First-principles data

[LAK on r²SCAN geometries] amorphous mixed oxide of indium, gallium and zinc in the atomic proportions 1:4:1, O atom (bonded to 1 In and 2 Ga; 3.85 Å from the defect) at an O vacancy holding one H (charge -1; as H on metal; the missing O was bonded to 1 In and 2 Ga; nearest metals In at 1.8 Å, Ga at 1.8 Å, Ga at 2.4 Å, Ga at 3.2 Å and Ga at 3.3 Å) (remark: such values missed their lab check; a learned potential made the glass; metals trap two of the electrons, and in HSE06 such forms are almost never as stable as charge +1): ¹⁷O QCC (C_Q) = 4.74 MHz